| Crystal | Symmetry | Case | Theory | Result |
|---|---|---|---|---|
| Co5Ga4Al | P4/mmm | (101) surface, 11.1 Å film | DFT-HSE06 | density of states within about 0.2 eV of the Fermi energy 0.253 states/eV per atom; spin polarization near the Fermi level -7.45 %; maximum local spin moment 1.775 μ_B |
| Sc3SbSe2 | C2/c | (010) surface, 17.6 Å film | DFT-PBEsol | density of states within about 0.2 eV of the Fermi energy 0.576 states/eV per atom |
| Hf2Ti2N3 | C2/m | - | OFR2 | density of states within about 0.2 eV of the Fermi energy 0.440 states/eV per atom |
| DyTl | Pm-3m, cubic | - | DFT-PBEsol | density of states within about 0.2 eV of the Fermi energy 4.909 states/eV per atom; avg. Fermi velocity vF 0.854 10⁵ m/s; spin polarization near the Fermi level -84.74 %; maximum local spin moment 4.609 μ_B |